Task: estimate the r²SCAN+rVV10 result for the band of the symmetric Mo-Si stretch of SiH bonded to four Mo (one mode per cell) at the reacting site after the step SiH2* → SiH* + H* (earlier: SiH4 dissociates at its bond to H, then the fragment gives H to the face) on bare Mo(110) surface (1.1 nm² surface cell) (remark: such values missed their lab check in r2SCAN+rVV10; the product may have lower forms).
Answer: harmonic wavenumber 400 cm-1 and harmonic wavenumber with D in place of H 394 cm-1

Task: estimate the GGA-PBEsol result for the band of the bend of GeH bonded to three Ge (2 modes per cell) at the reacting site after the step SiH3CH3(g) → SiH2CH3* + H* (at the two atoms of one dimer (bare Ge and bare Ge)) on clean Ge(001)-2×1 (2.6 nm² cell) (remark: the product may have lower forms).
Answer: harmonic wavenumber (intensity-weighted mean) 526 cm-1